DFT (PBEsol) predicts that C2PSeZr4 [P-6m2, no. 187] has a lowest optical phonon at the zone centre (negative if imaginary) of 108.1 cm⁻¹.
MACE-MPA-0 (machine-learned potential) gives As2Tl [P6/mmm, no. 191] a lowest optical phonon at the zone centre (negative if imaginary) of -83.07 cm⁻¹.
PET-OMat-S (machine-learned potential) gives In2Ti3 [R-3m, no. 166] a lowest optical phonon at the zone centre (negative if imaginary) of 112.4 cm⁻¹.
PET-OMat-S (machine-learned potential) gives Co3Ni2Ti [Amm2, no. 38] a lowest optical phonon at the zone centre (negative if imaginary) of 104.9 cm⁻¹.
SevenNet-0 (machine-learned potential) gives AgAu2InSn2 [P-4m2, no. 115] a lowest optical phonon at the zone centre (negative if imaginary) of 19.93 cm⁻¹.
PET-MAD-S 1.6+D3(BJ) (machine-learned potential) predicts that AlB4N5 [I-4m2, no. 119] has a lowest optical phonon at the zone centre (negative if imaginary) of 263.6 cm⁻¹.
MACE-MPA-0+D3(BJ) (machine-learned potential) gives ordered In0.625Ga0.375Se [P3m1, no. 156] a lowest optical phonon at the zone centre (negative if imaginary) of 11.90 cm⁻¹.
MACE-MPA-0 (machine-learned potential) predicts that Na2Ni3O4 [Immm, no. 71] has a lowest optical phonon at the zone centre (negative if imaginary) of 61.29 cm⁻¹.
DFT (PBEsol) predicts that Na5NpO6 [C2/m, no. 12] has a lowest optical phonon at the zone centre (negative if imaginary) of 56.43 cm⁻¹, a mean electronic relative permittivity of 3.412 and a long-wavelength refractive index (mean over directions) of 1.847.
MACE-MPA-0 (machine-learned potential) gives Al5Ir2Nb [I4/mmm, no. 139] a lowest optical phonon at the zone centre (negative if imaginary) of 93.14 cm⁻¹.
MACE-MPA-0 (machine-learned potential) predicts that Fe6SnSi [P4/mmm] has a lowest optical phonon at the zone centre (negative if imaginary) of 117.0 cm⁻¹.
PET-OMat-S (machine-learned potential) gives C6Nb2Ta3W [P3m1, no. 156] a lowest optical phonon at the zone centre (negative if imaginary) of 50.06 cm⁻¹.